Calculated properties

* amorphous oxide of In and Zn in the atomic ratio 1:5, O atom (bonded to 1 In and 3 Zn; 2.68 Å from the defect) at interstitial H (charge +1; as a hydroxyl; nearest metals Zn at 2.4 Å, Zn at 2.5 Å, Zn at 2.6 Å, Zn at 2.6 Å and Zn at 2.7 Å): r2SCAN meta-GGA (remark: not checked against measurements; a learned potential made the glass; includes a lasting rearrangement of the glass; without the cell's charged background, about 0.2 eV higher per unit of positive charge; with the core hole its sign may differ) initial-state contribution to the O 1s binding energy shift from the average over O atoms in the defect-free film -0.58 eV, initial-state oxygen 1s core-electron binding energy minus that of the same atom without the defect -0.32 eV
* a-In–Ga–Zn–O with cation ratio In:Ga:Zn = 1:3:2, O atom (bonded to 1 Ga and 2 Zn; 3.32 Å from the defect) at interstitial H (charge -1; as a hydroxyl; nearest metals Zn at 2.4 Å, Zn at 2.5 Å, Zn at 2.8 Å, In at 2.9 Å and Ga at 2.9 Å): r2SCAN meta-GGA (remark: not checked against measurements; a learned potential made the glass; metals trap two of the electrons, and in HSE06 such forms are almost never as stable as charge +1; without the cell's charged background, about 0.2 eV higher per unit of positive charge; with the core hole its sign may differ) initial-state contribution to the O 1s binding energy shift from the average over O atoms in the defect-free film -0.72 eV, initial-state oxygen 1s core-electron binding energy minus that of the same atom without the defect -0.01 eV
* amorphous InGaZnO4 with a low mass density of 5.53 g cm⁻³, O atom (bonded to 1 In, 1 Ga and 1 Zn; 3.84 Å from the defect) at interstitial H (charge -1; as H on metal; nearest metals Zn at 1.7 Å, In at 1.9 Å, Zn at 3.0 Å, Ga at 3.3 Å and Ga at 3.5 Å): r2SCAN meta-GGA (remark: not checked against measurements; a learned potential made the glass; usually not the lowest form at this charge; without the cell's charged background, about 0.2 eV higher per unit of positive charge; with the core hole its sign may differ) initial-state contribution to the O 1s binding energy shift from the average over O atoms in the defect-free film -0.36 eV, initial-state oxygen 1s core-electron binding energy minus that of the same atom without the defect 0.01 eV
* a-In–Ga–Zn–O with cation ratio In:Ga:Zn = 4:1:1, O atom (bonded to 3 In; to 3 In and 1 Zn without the defect; 2.68 Å from the defect) at an O vacancy holding two H (charge 0; as two H on metals; the missing O was bonded to 3 In and 1 Zn; nearest metals In at 2.1 Å, In at 2.1 Å, In at 2.1 Å, In at 3.3 Å and In at 3.8 Å): r2SCAN meta-GGA (remark: not checked against measurements; a learned potential made the glass; includes a lasting rearrangement of the glass; with the core hole its sign may differ) initial-state contribution to the O 1s binding energy shift from the average over O atoms in the defect-free film 0.08 eV, initial-state oxygen 1s core-electron binding energy minus that of the same atom without the defect -0.10 eV
* amorphous oxide of In and Ga in the atomic ratio 3:1, O atom (neighbours In at 2.04 Å (which has 5 O), In at 2.13 Å (6 O), In at 2.14 Å (6 O), Ga at 2.34 Å (4 O); 2.54 Å from the defect) at an O vacancy holding two H (charge 0; as two H on metals; the missing O was bonded to 1 In and 2 Ga; nearest metals Ga at 1.9 Å, Ga at 2.0 Å, In at 2.3 Å, In at 3.2 Å and Ga at 3.2 Å): r2SCAN meta-GGA (remark: not checked against measurements; a learned potential made the glass; with the core hole its sign may differ) initial-state contribution to the O 1s binding energy shift from the average over O atoms in the defect-free film -0.08 eV, initial-state oxygen 1s core-electron binding energy minus that of the same atom without the defect -0.53 eV
* a-In–Ga–Zn–O with cation ratio In:Ga:Zn = 3:1:2, O atom (bonded to 1 In and 2 Zn; to 1 In and 3 Zn without the defect; 1.54 Å from the defect) at an O vacancy holding two H (charge +2; as one H on metal and a hydroxyl; the missing O was bonded to 1 In, 1 Ga and 2 Zn; nearest metals Zn at 1.7 Å, Ga at 2.0 Å, Zn at 2.1 Å, In at 3.0 Å and Ga at 3.4 Å): r2SCAN meta-GGA (remark: not checked against measurements; a learned potential made the glass; includes a lasting rearrangement of the glass; without the cell's charged background, about 0.2 eV higher per unit of positive charge; with the core hole its sign may differ) initial-state contribution to the O 1s binding energy shift from the average over O atoms in the defect-free film -0.10 eV, initial-state oxygen 1s core-electron binding energy minus that of the same atom without the defect -0.36 eV
* amorphous form of In2O3, O atom (bonded to 3 In; 3.70 Å from the defect) at an O vacancy (charge 0; the missing O was bonded to 3 In; nearest metals In at 1.7 Å, In at 2.0 Å, In at 2.6 Å, In at 3.8 Å and In at 3.8 Å): r2SCAN meta-GGA (remark: not checked against measurements; a learned potential made the glass; it may ionize in a larger cell; with the core hole its sign may differ) initial-state contribution to the O 1s binding energy shift from the average over O atoms in the defect-free film -0.37 eV, initial-state oxygen 1s core-electron binding energy minus that of the same atom without the defect -0.09 eV
* amorphous In-Ga-Zn oxide (In:Ga:Zn = 5:1:3), O atom (bonded to 2 In, 1 Ga and 1 Zn; 3.22 Å from the defect) at interstitial H (charge -1; as H on metal; nearest metals Zn at 1.7 Å, In at 2.0 Å, In at 3.0 Å, Zn at 3.1 Å and In at 3.5 Å): r2SCAN meta-GGA (remark: not checked against measurements; a learned potential made the glass; usually not the lowest form at this charge; without the cell's charged background, about 0.2 eV higher per unit of positive charge; with the core hole its sign may differ) initial-state contribution to the O 1s binding energy shift from the average over O atoms in the defect-free film 0.58 eV, initial-state oxygen 1s core-electron binding energy minus that of the same atom without the defect -0.05 eV
* amorphous Ga-Zn oxide (Ga:Zn = 2:1), O atom (bonded to 2 Ga and 1 Zn; 3.09 Å from the defect) at an O vacancy holding one H (charge +1; as H on metal; the missing O was bonded to 2 Ga and 2 Zn; nearest metals Ga at 1.8 Å, Zn at 2.1 Å, Ga at 2.4 Å, Zn at 2.6 Å and Ga at 3.4 Å): r2SCAN meta-GGA (remark: not checked against measurements; a learned potential made the glass; without the cell's charged background, about 0.2 eV higher per unit of positive charge; with the core hole its sign may differ) initial-state contribution to the O 1s binding energy shift from the average over O atoms in the defect-free film 0.70 eV, initial-state oxygen 1s core-electron binding energy minus that of the same atom without the defect 0.22 eV
* amorphous In-Ga-Zn oxide (In:Ga:Zn = 1:1:2), O atom (bonded to 2 In and 1 Ga; to 2 In, 1 Ga and 1 Zn without the defect; 2.78 Å from the defect) at an O vacancy holding one H (charge +1; as H on metal; the missing O was bonded to 1 In, 1 Ga and 2 Zn; nearest metals Zn at 2.0 Å, Zn at 2.0 Å, In at 2.2 Å, Ga at 2.5 Å and Zn at 3.4 Å): r2SCAN meta-GGA (remark: not checked against measurements; a learned potential made the glass; without the cell's charged background, about 0.2 eV higher per unit of positive charge; with the core hole its sign may differ) initial-state contribution to the O 1s binding energy shift from the average over O atoms in the defect-free film 0.10 eV, initial-state oxygen 1s core-electron binding energy minus that of the same atom without the defect 0.26 eV
* amorphous oxide of In and Zn in the atomic ratio 1:3, O atom (bonded to 4 Zn; 3.58 Å from the defect) at interstitial H (charge -1; as a hydroxyl; nearest metals Zn at 2.0 Å, Zn at 2.2 Å, Zn at 2.6 Å, In at 2.6 Å and Zn at 2.7 Å): r2SCAN meta-GGA (remark: not checked against measurements; a learned potential made the glass; it may ionize in a larger cell; metals trap two of the electrons, and in HSE06 such forms are almost never as stable as charge +1; without the cell's charged background, about 0.2 eV higher per unit of positive charge; with the core hole its sign may differ) initial-state contribution to the O 1s binding energy shift from the average over O atoms in the defect-free film -0.19 eV, initial-state oxygen 1s core-electron binding energy minus that of the same atom without the defect -0.16 eV
* amorphous In-Zn oxide (In:Zn = 2:1), O atom (bonded to 3 In and 1 Zn; 3.46 Å from the defect) at interstitial H (charge +1; as a hydroxyl; nearest metals Zn at 2.3 Å, In at 2.6 Å, In at 2.6 Å, Zn at 2.6 Å and In at 2.9 Å): r2SCAN meta-GGA (remark: not checked against measurements; a learned potential made the glass; without the cell's charged background, about 0.2 eV higher per unit of positive charge; with the core hole its sign may differ) initial-state contribution to the O 1s binding energy shift from the average over O atoms in the defect-free film 0.33 eV, initial-state oxygen 1s core-electron binding energy minus that of the same atom without the defect 0.05 eV
* a-In–Ga–Zn–O with cation ratio In:Ga:Zn = 2:2:1, O atom (bonded to 1 In, 2 Ga and 1 Zn; to 1 In and 2 Ga without the defect; 2.98 Å from the defect) at interstitial H (charge -1; as H on metal; nearest metals Zn at 1.8 Å, In at 1.8 Å, Ga at 2.5 Å, Ga at 3.1 Å and In at 3.2 Å): r2SCAN meta-GGA (remark: not checked against measurements; a learned potential made the glass; usually not the lowest form at this charge; without the cell's charged background, about 0.2 eV higher per unit of positive charge; with the core hole its sign may differ) initial-state contribution to the O 1s binding energy shift from the average over O atoms in the defect-free film -0.10 eV, initial-state oxygen 1s core-electron binding energy minus that of the same atom without the defect -0.12 eV
* amorphous Ga-Zn oxide (Ga:Zn = 1:1), O atom (bonded to 2 Ga and 2 Zn; 3.00 Å from the defect) at an O vacancy holding one H (charge -1; as H on metal; the missing O was bonded to 1 Ga and 3 Zn; nearest metals Ga at 1.5 Å, Zn at 1.7 Å, Zn at 1.8 Å, Zn at 2.0 Å and Ga at 3.3 Å): r2SCAN meta-GGA (remark: not checked against measurements; a learned potential made the glass; metals trap two of the electrons, and in HSE06 such forms are almost never as stable as charge +1; without the cell's charged background, about 0.2 eV higher per unit of positive charge; with the core hole its sign may differ) initial-state contribution to the O 1s binding energy shift from the average over O atoms in the defect-free film 0.26 eV, initial-state oxygen 1s core-electron binding energy minus that of the same atom without the defect 0.11 eV
* a-In–Ga–Zn–O with cation ratio In:Ga:Zn = 3:1:1, O atom (bonded to 3 In; 3.01 Å from the defect) at an O vacancy holding two H (charge +2; as one H on metal and a hydroxyl; the missing O was bonded to 3 In and 1 Ga; nearest metals Ga at 1.7 Å, In at 2.3 Å, In at 2.6 Å, In at 2.9 Å and In at 3.3 Å): r2SCAN meta-GGA (remark: not checked against measurements; a learned potential made the glass; without the cell's charged background, about 0.2 eV higher per unit of positive charge; with the core hole its sign may differ) initial-state contribution to the O 1s binding energy shift from the average over O atoms in the defect-free film -0.47 eV, initial-state oxygen 1s core-electron binding energy minus that of the same atom without the defect -0.03 eV
* amorphous In-Ga oxide (In:Ga = 1:5), O atom (bonded to 3 Ga; 3.57 Å from the defect) at interstitial H (charge -1; as a hydroxyl; nearest metals Ga at 2.4 Å, Ga at 2.7 Å, In at 2.7 Å, Ga at 2.9 Å and Ga at 3.6 Å): r2SCAN meta-GGA (remark: not checked against measurements; a learned potential made the glass; metals trap two of the electrons, and in HSE06 such forms are almost never as stable as charge +1; includes a lasting rearrangement of the glass; without the cell's charged background, about 0.2 eV higher per unit of positive charge; with the core hole its sign may differ) initial-state contribution to the O 1s binding energy shift from the average over O atoms in the defect-free film -0.79 eV, initial-state oxygen 1s core-electron binding energy minus that of the same atom without the defect -0.49 eV